First-principles data

| Formula | Case | Functional | Remark | Result |
|---|---|---|---|---|
| O diffusion in fcc Au (bulk) | - | DFT-PBEsol | the same calculation in r2SCAN missed its lab check | E_mig (interstitial O) 0.60 eV |
| intragranular diffusion of O in bulk Ru | - | DFT-r2SCAN | this method missed its lab check | E_mig (interstitial O) 1.13 eV |
| O diffusion along the coherent interface of Cu(111) with two sheets of h-BN | matched at 1:1 surface cells, rotated by 0°, BN strained by 0.7% and 0.7% | r²SCAN+rVV10 | the same calculation in r2SCAN missed its lab check; an idealized interface | interstitial O migration energy along [-101] 0.61 eV; interstitial O migration energy along [1-21] 0.61 eV |